First-principles data

At the PBEsol level, the Cd₂SSe (100) surface (Pmmn) (9.7 Å film) shows a work function of 4.96 eV.

At the r2SCAN+D3(BJ) level, the In₅Hf₄Mg (101) surface (P4/mmm) (12.2 Å film) shows a work function of 3.71 eV.

According to PBEsol, the AlZnY₂ (110) surface (P4/mmm) (7.5 Å film) has a work function of 3.68 eV.

According to HSE06, the SnCu₃Pt₄ (100) surface (I4/mmm) (6.0 Å film) has a work function of 4.84 eV.

According to optB88-vdW, the Zn₂BaAsSb (100) surface (P4/nmm) (7.3 Å film) has a work function of 3.83 eV.

According to PBEsol, the bcc V (101̄0) surface (11.1 Å film) has a work function of 3.99 eV. Experiment gives V (Im-3m) a work function of 4.4 eV.

According to r2SCAN+rVV10, the Zn₂PdHf (110) surface (F4̄3m) (8.9 Å film) has a work function of 4.44 eV.

At the HSE06 level, the AlGa₄La₅ (101) surface (P4/mmm) (10.9 Å film) shows a work function of 3.20 eV.

At the r2SCAN level, the Zn₃PtSc₃Si₂ (101̄0) surface (P6̄2m) (11.3 Å film) shows a work function of 3.34 eV.

According to r2SCAN+rVV10, the Sr₂P (112̄0) surface (R3̄m) (4.5 Å film) has a work function of 2.62 eV.

According to WC, the ZrMgSb (100) surface (P4/nmm) (10.8 Å film) has a work function of 3.93 eV.

At the r2SCAN level, neutral antisite W on the Se sublattice (W_Se) (site 3 of 6) in a sheet of WZrPdSe₆ (27-atom cell) shows a work function of 5.30 eV.

At the r2SCAN level, the (001) surface of LaPtAl (Pnma) (11.7 Å film) shows a work function of 2.75 eV.

At the LDA level, the Al₄ZnNi (110) surface (I4₁/amd) (8.2 Å film) shows a work function of 4.53 eV.

According to v2-sregTM, the AuIr₂Y₃Mg₃ (101̄0) surface (P6̄2m) (6.4 Å film) has a work function of 3.27 eV.

At the HSE06 level, the AlIrSc₂ (110) surface (P4/mmm) (7.0 Å film) shows a work function of 4.07 eV.

According to MS-PBEl, the (001) surface of Pt5Pd4 (Immm) (17.5 Å film) has a work function of 5.36 eV.

According to PBEsol, the Nb₂Ta₆Ti (112̄0) surface (P3̄m1) (9.2 Å film) has a work function of 4.81 eV.

At the EV93 level, the Co₇V₃ (100) surface (C2/m) (6.2 Å film) (remark: doubtful) shows a work function of 3.45 eV.

At the HSE06 level, the WTa₃HfC₅ (110) surface (I4mm) (6.7 Å film) shows a work function of 3.51 eV.

According to optPBE-vdW, the Sn₂InPd₂Au (101̄0) surface (P3̄m1) (15.9 Å film) (remark: doubtful: the cells may differ in a second way, such as a distortion that only some of them made, so their differences needn't come from the stated change) has a work function of 4.73 eV.

At the TASK level, a (101̄0)-oriented slab of In₅NiY₃ (about 13 Å thick (on the ordered crystal's own axes), with Tl for the outermost In) (remark: doubtful: the run may have ended in a false, metastable or unconverged electronic or spin state) shows a work function of 3.22 eV.

At the vdW-DF-cx level, the CuNiLaCa (010) surface (Amm2) (5.9 Å film) shows a work function of 2.52 eV.

According to r2SCAN, the PdSr₂Ba (001) surface (Cmcm) (5.2 Å film) has a work function of 2.37 eV.